compound	space group	case	lab value	functional	remark	result
OsGe	P2_13, no. 198	-	-	r²SCAN	-	average volume per atom 15 Å³ per atom
Ni3GeS	Pnma, no. 62	-	-	r²SCAN+rVV10	the magnetic order is undecided	largest local moment 0.14 μ_B; saturation magnetization 0.06 T; Fermi-level spin polarization magnitude 32 %; energy gain of the FM state over the most stable alternative spin configuration 0.0 meV per magnetic atom
Y2W2O7	C2/m, no. 12	-	-	derived from Berry phases for the Born charges (r²SCAN+U)	-	largest principal value of Z*(W) 7.54 e
double perovskite Sr2YNbO6	-	-	-	r²SCANh	-	magnetic moment 0.0 μ_B/atom
Sr4Cu2O7	P2_1/c, no. 14	-	-	r²SCAN+U	-	magnetic moment 0.0 μ_B/atom
Y3GeS2	P-3m1	-	-	r²SCAN	-	bulk modulus 80 GPa
GaAl3P4	P-43m, no. 215	-	-	PBEsol, with HSE06's band energies	-	acoustic scattering fraction of the p-type resistivity ρac/ρ (nearest 5%) 30 %; momentum relaxation time τm for holes 45 fs; hole mobility μh along the most favorable axis, calculated with full matrix elements 120 cm2/V·s; magnitude of the Seebeck coefficient at a hole concentration of 10¹⁸ cm⁻³ in that model 500 μV K⁻¹; density of states effective mass m*d of holes from HSE06 bands 1.38 m_e; product of the hole mobility and the 3/2 power of the relative DOS effective mass 200 cm2/V·s
In2GeTe	I-42d, no. 122	gap: own, wavelength: 589, thickness: 500	-	r²SCAN with independent particles and r²SCANh's gap	-	variation of the optical absorption onset with polarisation 0.10 eV; absorption coefficient at 589 nm 18.87 per μm; photovoltaic efficiency limit for an absorber thickness of 500 nm 17.8 %; IPA optical dielectric constant 12.46
InAlO3	P6_3/mmc, no. 194	-	-	r²SCAN	-	average sound velocity vm 4.59 km/s; fastest elastic wave speed in any crystal direction 7.91 km/s; minimum sound velocity over all directions 3.70 km/s; longitudinal acoustic impedance of the polycrystalline aggregate 44.4 MRayl; Cahill's glass limit of the phonon thermal conductivity at 300 K 1.38 W/(m K)
Sc2GeTe4	C2/m, no. 12	-	-	vdW-DF3-opt2	-	mass per unit volume 5.45 g cm⁻³; formation energy with respect to competing phases 39 meV per atom
MgPd6Tl	Fm-3m, no. 225	-	-	r²SCAN	-	intermediate-to-maximum principal plasma frequency ratio 1; solar-weighted absorptance of a planar surface 35 %; visible light transmittance of a film 10 nm thick 22 %; Q_LSP (−ε′/ε″) at 633 nm 0.27; reflectance at 633 nm 62 %; absolute reflectance anisotropy between polarizations at 633 nm 0 points
YAG (Y3Al5O12)	Ia-3d	-	density = 4.56 g/cm³ (garnet, cubic)	r²SCAN	-	mass per unit volume 4.55 g cm⁻³; formation energy with respect to competing phases -21 meV per atom; cohesive energy Ec 6.80 eV/atom